DFT results

compound & system & theory & remark & result \\
\hline
unsupported (101) nanosheet comprising 8 cationic layers of orthorhombic Pca21-HfO$_2$ & polar axis [001], HCl-covered surfaces (3 HCl/36 Å² each) & r²SCAN+rVV10 & not checked against measurements; it may have no barrier to the lower form; only metastable & mean bond length of OH bound to 2 cations (inside the film) 2.18 Å; mean Bader charge of OH bound to 2 cations (inside the film) -0.73 e \\
free-standing (10$\bar{1}$0) film of 4 cation layers cut from hexagonal (P-3m1) La$_2$O$_3$ & orientation referred to a 3.9 Å × 3.9 Å × 6.1 Å cell, 2×1 periodic cell, after adsorption of 2 HF per 48 Å² on each face & r²SCAN+rVV10 & not checked against measurements & mean bond length of OH bound to 2 cations (at the surface) 2.42 Å; mean Bader charge of OH bound to 2 cations (at the surface) -0.74 e \\